Computed values

amorphous In-Zn-O with In:Zn = 1:3, In atom (bonded to 5 O; 3.88 Å from the defect) at an O vacancy with one H 4.1 Å away (charge -1; as H on metal; the missing O was bonded to 1 In and 3 Zn; the metals nearest to the vacant site are In at 1.4 Å, Zn at 1.8 Å, Zn at 2.1 Å, Zn at 2.7 Å and Zn at 3.3 Å) by LAK on r2SCAN geometries (remark: such values missed their lab check, which had only other elements; a learned potential made the glass; it may ionize in a larger cell; metals trap two of the electrons, and in HSE06 such forms are almost never as stable as charge +1) => quadrupole coupling C_Q of ¹¹⁵In -218 MHz
alpha-quartz SiO2, Si-site Bi (BiSi), charge 0, spin 1/2, about C1 symmetry, nucleus: Bi with 4 O at 2.02 to 2.11 Å, part of the defect, 2.11 Å from the atom with the most spin by HSE06 => net spin on the atom (in its Voronoi cell) 0.225 electrons, net s spin on the atom (in its PAW sphere) 0.194 electrons, net p spin on the atom (in its PAW sphere) -0.031 electrons, net d spin on the atom (in its PAW sphere) 0.006 electrons
encounter complex of the gas-phase O transfer CoCl2 + N2O → CoOCl2 + N2, quartet by r2SCAN-D4//ωB97X-D3(BJ) (remark: not checked against measurements) => enthalpy at 298 K relative to the separated reactants -19.0 kJ/mol
freestanding ZnO thin film with (0001) orientation and 7 cation layers derived from the wurtzite structure (P63mc), 2×2 cell, with 2 × (OH⁻ added on the positive face and H⁺ added on the negative face), doped with 2 N for O and 1 O vacancy per 36 Å² cell, dopants in the outermost cation layer at the polarization's positive face by r2SCAN on r2SCAN+rVV10 geometries (remark: not checked against measurements) => solution energy (taking up NH3 and giving off H2O) 1.163 eV per N
CdPt2Ca2 in Immm, no. 71, (110) top surface, current along [1-11], single crystal with fully diffuse surfaces by r2SCAN + a Boltzmann size-effect model (remark: not checked against measurements; its bulk resistivity comes from a calculation that missed its lab check) => square-wire resistivity at 295 K (5 nm wide) 52.2 μΩ cm, square-wire resistivity at 295 K (10 nm wide) 31.8 μΩ cm, square-wire resistivity at 295 K (20 nm wide) 21.6 μΩ cm
amorphous In-Ga-O with In:Ga = 1:5, In atom (neighbours O at 2.13, 2.13, 2.13, 2.14, 2.25 and 2.35 Å; nearest metal Ga at 3.15 Å; 4.86 Å from the defect) at an O vacancy holding one H (charge 0; as H on metal; the missing O was bonded to 1 In and 2 Ga; nearest metals Ga at 1.7 Å, In at 1.9 Å, Ga at 2.3 Å, Ga at 3.3 Å and In at 3.4 Å) by HSE06 on r2SCAN geometries (remark: not checked against measurements; a learned potential made the glass; this method's Ga and In couplings were 30 to 70% too small in two measured radicals; the isotropic part lacks core polarization; this form is never the stable one in HSE06) => isotropic ¹¹⁵In hyperfine coupling 95.0 MHz, principal ¹¹⁵In hyperfine value (smallest in size) 92.0 MHz, principal ¹¹⁵In hyperfine value (middle in size) 92.0 MHz, principal ¹¹⁵In hyperfine value (largest in size) 101 MHz
CdTe in F-43m, in shear on (001) along [100], other stresses relaxed by r2SCAN => lowest phonon frequency (over a small supercell's wavevectors without the translations, negative if imaginary, at 25.8% shear strain) 0.69 THz
β-Ga2O3, complex of Ga-site Fe and Ga-site Be (FeGa–BeGa), charge -1, spin 5/2, on the Ga site with 4 O at a mean 1.84 Å and the Ga site with 6 O at a mean 2.00 Å, about C1 symmetry, nucleus: Ga with 6 O at 1.92 to 2.18 Å, 2.94 Å from the atom with the most spin by DD-PBE0 on HSE06 geometries => quadrupole coupling eQVzz/h of ⁶⁹Ga 10.8 MHz, net spin on the atom (in its Voronoi cell) 0.002 electrons
hexagonal 4H-SiC(0001) with one OH per top-layer Si, ordered monolayer of the aminosilane C15H35NOSi (O-H* + R-SiMe2(NMe2) → O-SiMe2R* + HNMe2, R = 11-hydroxyundecyl), 3.05 molecules per nm², 1 per cell by BEEF-vdW on rev-vdW-DF2 geometries (remark: this kind of calculation missed its lab check; on the hexagonally stacked one of this polytype's two terraces; such changes were mostly too negative; the uncoated slab has two close forms, which differ in work function) => change in work function on coating (the step in the vacuum level, with no band bending) -0.29 eV
baddeleyite-type HfO2, Hf-site vanadium, charge +2, spin 1/2, about C1 symmetry, nucleus: Hf with 7 O at 2.01 to 2.29 Å, 2.14 Å from the atom with the most spin by r2SCAN on HSE06 geometries (remark: a lower, rearranged state exists) => net spin on the atom (in its Voronoi cell) -0.011 electrons
amorphous In-Ga-O with In:Ga = 1:2, Ga atom (bonded to 5 O; 3.05 Å from the defect) at an O vacancy holding two H (charge +2; as one H on metal and a hydroxyl; the missing O was bonded to 3 Ga; nearest metals Ga at 2.0 Å, Ga at 2.1 Å, Ga at 2.3 Å, Ga at 2.8 Å and Ga at 3.1 Å) by LAK on r2SCAN geometries (remark: such values missed their lab check; a learned potential made the glass) => quadrupole coupling C_Q of ⁷¹Ga -10.8 MHz
gaseous SbCl3(NHMe2)⁻, doublet, anion of: trichloro(dimethylamine)antimony by ωB97X-D3(BJ) => shortest Sb-Cl distance (center to ligand) 2.504 Å, longest Sb-Cl distance (center to ligand) 2.705 Å, Sb-N distance 2.597 Å, smallest Cl-Sb-Cl angle 99 degrees, largest Cl-Sb-Cl angle 154 degrees, smallest Cl-Sb-N angle 74 degrees
C adatom on Si-terminated HfSi(210) (lattice parameters b < c < a) by optB88-vdW//rev-vdW-DF2 (remark: the same calculation in rev-vdW-DF2 missed its lab check; the surface itself rearranges) => formation energy (against CH4(g) and H2(g)) 2.00 eV
amorphous In-Zn oxide (In:Zn = 1:2), Zn atom (bonded to 4 O; 2.28 Å from the defect) at interstitial H (charge -1; as H on metal; nearest metals Zn at 1.6 Å, In at 1.8 Å, Zn at 2.3 Å, Zn at 3.3 Å and In at 3.4 Å) by HSE06 on r2SCAN geometries (remark: such values missed their lab check; a learned potential made the glass; usually not the lowest form at this charge) => quadrupole coupling C_Q of ⁶⁷Zn -17.5 MHz
diamond cubic Si in Fd-3m, In on Si's site next to interstitial Cr, net spin 4 μB at charge +1 and 5 μB at charge 0 by DD-r2SCAN (remark: such values missed their lab check) => emission width at 0 K (electron capture at charge +1) 0.09 eV
Ti in P63/mmc, no. 194, Ni diffusion via vacancies, on Ti's site, paired with a vacancy of Ti by optB86b-vdW on r2SCAN geometries (remark: not checked against measurements) => solute-vacancy binding energy (positive if they attract) 0.08 eV
gas-phase dissociation LaH(OEt)2 → La(OEt)2 + H by r2SCAN-D4//ωB97X-D3(BJ) (remark: not checked against measurements) => bond dissociation energy at 0 K 2.67 eV
β-Si3N4(10-10) with 4.5 NH2 and 4.5 NH per nm², band of the N-H stretch of hydrogen-bonded NH bonded to two Si (one mode per cell) at the reacting site after the step N-H* + SiMe3(NMe2) → N-SiMe3* + HNMe2, 1.3 nm² cell by rev-vdW-DF2 (remark: such values missed their lab check in r2SCAN+rVV10; the product may have lower forms) => harmonic wavenumber 3233 cm-1
aqueous-phase equilibrium with reactants [VO(C2H5NO2)(OH)2(H2O)2]⁺ + C2H5NO2 and products [VO2(C2H5NO2)2(H2O)]⁺ + 2 H2O, ligand, in any protonation state: glycinate by r2SCAN-D4/SMD//B3LYP-D4 with 12 explicit outer waters (remark: not checked against measurements, and ωB97M-V/SMD's mean absolute error on binding constants is 2.5 log units) => log10 of the equilibrium constant at 25 °C 1.6
NO(ads) on Ir(111) precovered with cyclopentadienyl (Cp) groups at 1.9 per nm², 1.61 nm² cell by rev-vdW-DF2 (remark: this method missed its lab check on clean surfaces; the layer has a lower arrangement that the search missed; the clean surface's cell may differ in width) => change in adsorption energy from the clean surface (positive if weaker) -0.06 eV
ruthenium (0001) bearing a complete H adlayer in the fcc positions, N atom (in a molecule with no bond to the surface; bonded to 2 H and C) of intact adsorbed aniline, coverage 0.99 per nm² by r2SCAN ΔSCF on r2SCAN+rVV10 geometries (remark: its lab check passed, but had no case like this) => core-level N 1s binding energy (from the Fermi level, calibrated to one measured line) 399.01 eV
Si interstitial near the SiO2/Si3N4 interface, 6.6 Å into the amorphous Si3N4 from interface 2, bonded to 4 N at charge +4, bonded to 1 H + 2 N + 1 Si at charge -2 by HSE06 (remark: one site in one model; includes a wider rearrangement of the stack; its rebonding leaves an atom further out short of a bond; the defect moves or rebonds away from this site; not converged with the cell's size; this method missed its lab check) => effective correlation energy U (charge +3) -0.60 eV
reaction MoH2(EtCp)2* → MoH2(cyclo[C(CHCH3)CHCHCHCH])(EtCp)* + H* on Mo(110) precovered with 9.1 O per nm², 1.75 nm² cell by RPBE//rev-vdW-DF2 => energy of the transition state relative to the gas-phase reactant 0.11 eV, energy of the transition state less that on the clean surface, both relative to the gas 1.80 eV
SiO2 on Si0.5Ge0.5(001) with the in-plane lattice parameter of the Si0.5Ge0.5 fixed to that of Si, Si dangling bond (backed by two Si and one Ge, a centre of the Pb family) near the interface, 0.9 Å into the Si0.5Ge0.5 from interface 1, total charge -1, reaction: Si-H + H in a bond of the channel → bare Si + H2 by HSE06 (remark: one path at one site in one model; the bonds that change differ from those named; the products have a lower arrangement; this method missed its lab check) => reverse barrier 0.75 eV, reaction energy (final less initial state) 0.17 eV
perovskite BaTiO3 with 4 Sr for Ba and 4 Zr for Ti in 8 formula units, one quasi-random cell, stress-free, space group P1 by r2SCAN+rVV10 (remark: not checked against measurements) => effective coordination number of Sr 10.4, largest displacement of Sr from its ideal site 0.22 Å, mean bond length of Ti 1.947 Å, shortest bond of Ti 1.821 Å, effective coordination number of Ti 5.2, largest displacement of Ti from its ideal site 0.20 Å
the gas-phase dissociative electron attachment e⁻ + Pt(CO)3(NH3) → Pt(CO)3⁻ + NH3 by CCSD(T)//ωB97X-D3(BJ) (remark: not checked against measurements) => thermochemical threshold energy at 0 K -1.03 eV
the intermediate in the aqueous cleavage of the Si-C bond of Si(OH)2F-CH3 (a cluster model of a low-k organosilicate) by H3PO4, 3 further explicit waters, etchant at 1 mol/L, associative path; at this point: adduct by B3LYP-D4/C-PCM => Si-C distance (bond to the leaving group) 1.859 Å
amorphous In-Ga oxide (In:Ga = 3:1), O atom (bonded to 1 In and 2 Ga; to 2 In and 2 Ga without the defect; 3.65 Å from the defect) at an O vacancy holding two H (charge +2; as one H on metal and a hydroxyl; the missing O was bonded to 3 In and 1 Ga; nearest metals Ga at 2.0 Å, In at 2.1 Å, In at 2.2 Å, In at 2.4 Å and In at 3.6 Å) by r2SCAN (remark: not checked against measurements; a learned potential made the glass; without the cell's charged background, about 0.2 eV higher per unit of positive charge; with the core hole its sign may differ) => initial-state O 1s binding-energy shift (relative to its element's mean in the defect-free film) 0.13 eV, initial-state O 1s binding-energy shift (relative to the same atom without the defect) 0.23 eV
SiH2Cl2 on the Si-terminated IrSi(011) surface (axes b < a < c) with a precoverage of 10.2 F per nm², 1.57 nm² cell by r2SCAN+rVV10//rev-vdW-DF2 (remark: the same calculation in rev-vdW-DF2 missed its lab check on clean surfaces; the surface itself rearranges; the layer rearranges into a lower form than its reference; an adsorbed state may be short-lived; it may split as it lands; the layer has a lower arrangement that the search missed; the search may have missed a lower arrangement of the layer; may include a further rebuilding of the surface) => adsorption energy (negative if bound) -0.19 eV
amorphous In-Ga-Zn oxide (In:Ga:Zn = 4:2:3), O atom (bonded to 2 In and 1 Ga; 3.09 Å from the defect) at an O vacancy holding one H (charge -1; as H on metal; the missing O was bonded to 1 In, 1 Ga and 1 Zn; nearest metals Ga at 1.8 Å, Zn at 2.5 Å, In at 2.6 Å, Zn at 3.0 Å and In at 3.5 Å) by HSE06 on r2SCAN geometries (remark: such values missed their lab check; a learned potential made the glass; it may ionize in a larger cell; metals trap two of the electrons, and in HSE06 such forms are almost never as stable as charge +1) => quadrupole coupling C_Q of ¹⁷O 4.99 MHz
vacuum-separated ZrO2 (100) slab containing 6 cation planes and constructed from the non-centrosymmetric orthorhombic structure (space group Pca2_1), polar axis c, 1×2 cell, bare, doped with 2 Ga for Zr and 1 O vacancy per 51 Å² cell, dopants in the second cation layer by r2SCAN+rVV10 (remark: not checked against measurements; includes the doped film's leaving its phase) => solution energy (taking up β-Ga2O3 and giving off monoclinic ZrO2) 0.451 eV per Ga, change on doping in the vacuum-level step (face near the dopants minus far face) -0.01 eV
6-atom Cu cluster on H-covered Ge(100)-(2×1), each dimer atom bearing one H by r2SCAN+rVV10 (remark: this method missed its lab check; reactions weren't searched for, so a lower one may exist) => energy of a form that breaks surface bonds, relative to the lowest intact form -2.48 eV